| Compound | Case | Theory | Remark | Core-level Ni 2p3/2 binding-energy shift (relative to the substrate's own line) [eV] | Initial-state part of the Ni 2p3/2 shift (relative to the substrate's own line) [eV] | Final-state (screening) part of the Ni 2p3/2 shift (relative to the substrate's own line) [eV] |
|---|---|---|---|---|---|---|
| pristine (010) facet of Pnma NiSi (smallest lattice constant b) | surface Ni atom (bonded to 4 Si, and to C and Co of the adsorbate; 0.1 Å above the adsorbate-free surface's top heavy atom) beside intact adsorbed CoCp(CO)2, θ = 0.89 nm⁻² | r2SCAN ΔSCF on r2SCAN+rVV10 geometries | its lab check passed, but had no case like this; the thin slab distorts; the surface is metastable, as it has a lower form; partly dissociated, with a bond stretched by over 18% | -0.69 | -0.71 | 0.02 |